S-modified Mo(110) (7.2 S nm⁻² added to the bare surface), recoil ejection of MoS from the surface, collective kick of the MoS unit (shared ligands in) along the surface normal, outward, 10 Mo–Mo, 1 Mo–S and 3 S–Mo bonds to the surface, Mo at −1.72 Å relative to the highest atom, 0.84 nm² cell, 0 K
functional: r2SCAN meta-GGA
mean length of its Mo-Mo bonds to the surface before the kick: 2.89 Å
Mo–S bond length to the surface before the recoil: 3.14 Å
mean S-Mo bond length between it and the substrate before the kick: 2.64 Å
d_Mo–S (intragroup, before kick): 2.50 Å
Σq_Bader of the group before the kick: -0.43 e
Bader partial charge on the recoil molybdenum atom before it is kicked: 0.26 e